| Compound | Symmetry | System | Functional | Remark | Result |
|---|---|---|---|---|---|
| AlB2-type yttrium diboride | P6/mmm | - | DFT-HSE06 | - | mean density of states in a window of roughly ±0.4 eV centred on EF 0.232 states/eV per atom |
| tetragonal As1 La1 Ru2 Si1 | I4mm | Vac_Si^{0}, 25 atoms per supercell | DFT-r2SCAN | - | mean density of states in a window of roughly ±0.4 eV centred on EF 0.558 states/eV per atom |
| orthorhombic Br3 Pb1 Tl1 | Cmcm | S_Br (2-fold site), substitution level 1/18 | BLYP | - | net spin magnetic moment per cell 1 μB; largest local magnetic moment (spin contribution) 0.331 μB |
| tetragonal Fe1 Ge2 Mn1 Y1 | I-4m2 | - | DFT-PBEsol | - | V/N 15.8 Å³ per atom |
| Na2MoCl4F2 | C2/m | - | DFT-HSE06 | - | calculated energy gap 1.43 eV |
| tetragonal Co1 Fe9 Mn1 Pt1 | P4mm | Ag_Fe (site 2 of 6), substitution level 1/18 | DFT-PBEsol | doubtful | net spin magnetic moment per cell 47.85 μB |
| GeSi3C3Sn | Pm | Bi substituting for Sn, 1 in 4 | DFT-PBEsol | - | mean density of states in a window of roughly ±0.4 eV centred on EF 0.101 states/eV per atom |
| SrHOI | Pnma | (010) surface, 4.2 Å film | HSE12+SOC | - | calculated energy gap 5.14 eV |
| rhombohedral In1 Mg2 N1 | R-3m | (11-20) facet, 8.0 Å slab | TM | doubtful | mean density of states in a window of roughly ±0.2 eV centred on EF 0.206 states/eV per atom |
| Au3Cu | Pm-3m | Ag substituting for Au, 1 in 24 | DFT-HSE06 | - | energy of substitution 0.01 eV |
| cubic silver astatide | F-43m | (110) facet, 14.1 Å slab | optB86b-vdW | doubtful: the cells may differ in a second way, such as a distortion that only some of them made, so their differences needn't come from the stated change | calculated energy gap 0.88 eV |
| tetragonal Co1 Ga3 Zr8 | P422 | - | DFT (LDA) | doubtful: it includes the strain energy of another functional's geometry | energy of mixing ΔE_mix (reference states: Zr2Co and Zr2Ga, both in space group I4/mcm) 40.22 meV per atom |